Simulation summary

| formula | system | method | remark | result |
|---|---|---|---|---|
| otherwise uncovered (001) face of silicon in its 2×1 reconstruction | band of the Ge-H stretch of GeH bonded to three Si (one mode per cell) at the reacting site before the step Cl* + H* → HCl(g) (at the two atoms of one dimer (Si-Cl and Ge-H)), 2.4 nm² cell | r2SCAN+rVV10 | - | mean length of the bonds involved in the stretch 1.536 Å; Cartesian interatomic force constant along the bond 15.3 eV/Å² |
| a-SiO2 terminated by OH at an areal density of 4.1 nm⁻² | band of the O-H stretch of OH bonded to Si (2 modes per cell) at the reacting site before the step O-H* + SiH2I2 → O-SiH2I* + HI, 1.5 nm² cell | r2SCAN+rVV10 | one small patch, and a learned potential made the glass | mean length of the bonds involved in the stretch 0.959 Å; Cartesian interatomic force constant along the bond 50.8 eV/Å² |
| hydroxyl-covered (0001) face of alpha-Al2O3 with 15.3 bridged OH groups/nm² | band of the Si-N stretch of N bonded to two C and Si (one mode per cell) at the reacting site after the step O-H* + SiMe2(NMe2)2 → O-SiMe2(NMe2)* + HNMe2, 1.4 nm² cell | rev-vdW-DF2 | the product may have lower forms | mean length of the bonds involved in the stretch 1.776 Å |
| AlN(10-10), with one NH2 on each top Al and one H on each top N | band of the antisymmetric N-H stretch of weakly hydrogen-bonded NH2 bonded to Al and Mo (one mode per cell) at the reacting site after the step N-H* + MoO2Cl2 → N-MoO2Cl* + HCl, 0.9 nm² cell | r2SCAN+rVV10 | the product may have lower forms | mean length of the bonds involved in the stretch 1.021 Å; Cartesian interatomic force constant along the bond 38.9 eV/Å² |